{"compound": "NaCuNb2S4", "space_group": "P63mc", "method": "DFT (r2SCAN)", "net magnetic moment [μB/atom]": 0.0}
{"compound": "As2InK3", "space_group": "Ibam", "method": "r2SCAN+rVV10", "net magnetic moment [μB/atom]": 0.0}
{"compound": "I3LiV", "space_group": "R3c", "method": "r2SCAN+U+rVV10", "net magnetic moment [μB/atom]": 0.6}
{"compound": "NiPt3", "space_group": "P4/mmm", "method": "DFT-PBEsol", "net magnetic moment [μB/atom]": 0.0}
{"compound": "CrBN2", "space_group": "R-3m", "method": "DFT (r2SCAN)", "net magnetic moment [μB/atom]": 0.0}
{"compound": "Al2F9Tl3", "space_group": "P-3m1", "method": "DFT (r2SCAN)", "net magnetic moment [μB/atom]": 0.0}
{"compound": "F6MnNi", "space_group": "R-3", "method": "r2SCAN+U", "net magnetic moment [μB/atom]": 0.6, "experimental value": "saturation moment per atom 0.569 μB (LiSbF6 type, 4.2 K, magnetization vs 1/H)"}
{"compound": "LiCoPdF6", "space_group": "P42nm", "method": "DFT (r2SCAN)", "net magnetic moment [μB/atom]": 0.0}
{"compound": "Li3TaS4", "space_group": "P63mc", "method": "DFT (r2SCAN)", "net magnetic moment [μB/atom]": 0.0}
{"compound": "RbAgO2", "space_group": "Cmcm", "method": "DFT (r2SCAN)", "net magnetic moment [μB/atom]": 0.0}
{"compound": "RbCuMnF6", "space_group": "I-4m2", "method": "r2SCAN+U", "net magnetic moment [μB/atom]": 0.3}
{"compound": "CrH4Rb2", "space_group": "P4/mmm", "method": "DFT (r2SCAN)", "net magnetic moment [μB/atom]": 0.0}